Gd<sub>2</sub>Tl<sub>3</sub>Li<sub>3</sub>F<sub>12</sub> [P1, #1] by r2SCAN+rVV10 (remark: the magnetic order is undecided) -> largest atomic moment 6.82 μB, magnetisation 0.53 T, lead of parallel spins over the best other order 0.0 meV per magnetic atom
antifluorite K<sub>2</sub>Se [Fm-3m, #225] by PBE -> density 2.25 g/cm³, energy above competing phases -185 meV/atom, cohesive energy 2.56 eV/atom [measured: density 2.29 g/cm³ (cubic, 298 K), cohesive energy 2.7 eV per atom (heats of formation)]